1. tetragonal AlIr2TaCa (space group I-4m2): r²SCAN electrons per atom (filled shells, Ta 5d) 3.9, band centre from the Fermi level (filled shells, Ta 5d) -3.11 eV, electrons per atom (filled shells, Ir 5d) 8.1, band centre from the Fermi level (filled shells, Ir 5d) -3.33 eV, electrons per atom (filled shells, Al 3p) 2.3, band centre from the Fermi level (filled shells, Al 3p) -3.78 eV
2. tetragonal Sn3Rh4YLa2 (space group P-4m2): r²SCAN electrons per atom (filled shells, La 5d) 2.0, band centre from the Fermi level (filled shells, La 5d) -2.21 eV, electrons per atom (filled shells, La 4f) 0.2, band centre from the Fermi level (filled shells, La 4f) -1.69 eV, electrons per atom (filled shells, Y 4d) 2.1, band centre from the Fermi level (filled shells, Y 4d) -2.34 eV
3. ZrCo3B2 (space group P6/mmm): r²SCAN electrons per atom (filled shells, Zr 4d) 3.0, band centre from the Fermi level (filled shells, Zr 4d) -3.02 eV, electrons per atom (filled shells, Co 3d) 7.8, band centre from the Fermi level (filled shells, Co 3d) -2.32 eV, electrons per atom (filled shells, B 2p) 2.6, band centre from the Fermi level (filled shells, B 2p) -4.32 eV
4. monoclinic FeCrAs4 (space group P2/m): r²SCAN electrons per atom (filled shells, Cr 3d) 5.0, band centre from the Fermi level (filled shells, Cr 3d) -1.84 eV, electrons per atom (filled shells, Fe 3d) 6.9, band centre from the Fermi level (filled shells, Fe 3d) -1.73 eV, electrons per atom (filled shells, As 4s) 1.7, band centre from the Fermi level (filled shells, As 4s) -10.89 eV